DFT-r2SCAN run on Al2.5In1.5C3 (space group R-3m), configurationally random alloy finished: V/N = 13 Å3/atom
DFT-r2SCAN run on GaNiYGe2 (space group Cmmm), (0 1 0) facet, GaGe termination above Ni finished: work function Φ = 4.6 eV
DFT-r2SCAN run on Hf3Si (space group Pm-3m), (110) surface, ending in half a plane of HfSi over 2 Hf finished: work function Φ = 3.7 eV
r²SCAN with HSE06 band edges run on PtS (space group P42/m), As on S's site, in the growth that favours it most (remark: further charges may be stable) finished: formation energy (charge -1, Fermi level at VBM) = 1.64 eV
PBE0 run on β-gallium oxide, N–Zn defect pair (N_O–Zn_Ga) (remark: the host may rearrange around N_O–Zn_Ga(+4)) finished: E(4+/3+) - E_VBM = 0.99 eV
DFT-HSE06 run on baddeleyite (zirconia), Hf–Mg defect pair (Hf_Zr–Mg_Zr) finished: Eb (positive if bound) for Hf_Zr⁰ + Mg_Zr⁰ -> (Hf_Zr-Mg_Zr)⁰ = 0.00 eV, Eb (positive if bound) for Hf_Zr⁰ + Mg_Zr²⁻ -> (Hf_Zr-Mg_Zr)²⁻ = 0.03 eV
r²SCAN+rVV10 run on PrNaTe2 (space group Fd-3m), (2 1 0) facet, PrNaTe2 termination above PrNaTe2 (remark: 4f levels left out) finished: calculated surface gap = 1.29 eV
DFT-r2SCAN run on Ti3La4O12 (space group R-3) finished: enthalpy of formation = -3.6 eV per atom